formula & space group & functional & N(EF) [per eV per atom] \\
\hline
tetragonal Ni2IrPdSi2 & P4mm, No. 99 & r²SCAN & 0.33 \\
tetragonal Sr2AuGa3Al4 & P-4m2, No. 115 & r²SCAN & 0.25 \\
Ba4Zn3Ge5 & P-6m2 & r²SCAN & 0.24 \\
tetragonal TaNb2Mn & I4/mmm, No. 139 & r²SCAN & 0.67 \\
Ca4NiZn3 & Pmm2 & r²SCAN & 0.67 \\
Rh6Ir2Pt & C2/m & r²SCAN & 1.19 \\
tetragonal W3Mo4 & I4/mmm, No. 139 & r²SCAN & 0.52 \\
Ca2LaNi9 & R-3m & r²SCAN & 0.62 \\